DFT results

r2SCAN meta-GGA gives MnPt2Pd8 (C2/m, #12) (collinear AFM, moments changing sign from one (110) plane to the next) a magnetic moment per atom of 0.00 μ_B/atom.